DFT results

We ran DFT (r2SCAN) on SnSb2 (P-3m1) and found that its bulk modulus is 58 GPa.